Computed values

compound	space group	functional	electron effective mass along b [m₀]	electron m* at 7° relative to the c axis [m₀]	m_e* (7° from a*) [m₀]
C14H10N4	P21/c, #14	r2SCAN+rVV10	1.3	1.4	4.6